First-principles data

formula	system	theory	remark	segregation energy from a substitutional site in bulk Mo (negative if bound) [eV]
Sb at the Mo Σ3 (112) symmetric tilt GB with [11̄0] tilt axis (bcc)	substituting for Mo 1.4 Å from the boundary plane, one solute atom per 0.73 nm²	r²SCAN	this method missed its lab check	-0.31